First-principles data

According to r²SCAN, β-Si3N4 [P63/m] (started as P63/m) (remark: doubtful: it includes the strain energy of another functional's geometry) has an energy relative to the I-43d structure of -97.57 meV/atom.